{"formula": "Pb at the Σ5 (210)[001] symmetric tilt grain boundary in bcc Mo", "case": "most stable site, one solute atom per 0.89 nm²", "xc": "r2SCAN meta-GGA", "smallest Pb-Mo spacing around the Pb solute [angstrom]": 2.90, "Bader charge of solute Pb [e]": -0.35, "V_Voronoi of the Pb solute [Å³]": 19.7}